First-principles data

According to LAK on r²SCAN geometries, a Zn atom (bonded to 5 O; 2.86 Å from the defect) at interstitial H (charge -1; as a hydroxyl; nearest metals Ga at 2.4 Å, Ga at 2.6 Å, Zn at 2.9 Å, In at 2.9 Å and Zn at 3.0 Å) in amorphous-phase InGaZnO4 (remark: such values missed their lab check; a learned potential made the glass; it may ionize in a larger cell; metals trap two of the electrons, and in HSE06 such forms are almost never as stable as charge +1; includes a lasting rearrangement of the glass) has a ⁶⁷Zn NQCC (C_Q) of -17.7 MHz.